Computed values

r2SCAN+rVV10 run on ordered AgSn0.5Si0.5Te2(110) surface in Fmm2, orthorhombic, outermost layer Te, subsurface Te and Ag2SnSi finished: surface relaxation Δz of the outer Te atoms (relative to the slab center, outward positive) = -0.48 Å
r2SCAN+U run on ZnNi4O5(010) surface in C2/m, monoclinic, outermost layer ZnNi4O5, subsurface ZnNi4O5 finished: surface relaxation Δz of the outer O atoms (relative to the slab center, outward positive) = -0.07 Å, surface relaxation Δz of the outer Ni atoms (relative to the slab center, outward positive) = -0.11 Å, surface relaxation Δz of the outer Zn atoms (relative to the slab center, outward positive) = -0.09 Å
DFT (r2SCAN) run on ZrNF in P21/c, (11-1) surface, ending in F over N finished: surface relaxation Δz of the outer F atoms (relative to the slab center, outward positive) = -0.23 Å
DFT (r2SCAN) run on Fe3CoAl4(104) surface in P4/mmm, tetragonal, outermost layer Fe3CoAl4, subsurface Fe3CoAl4 finished: surface relaxation Δz of the outer Al atoms (relative to the slab center, outward positive) = 0.12 Å, surface relaxation Δz of the outer Fe atoms (relative to the slab center, outward positive) = -0.08 Å, surface relaxation Δz of the outer Co atoms (relative to the slab center, outward positive) = 0.03 Å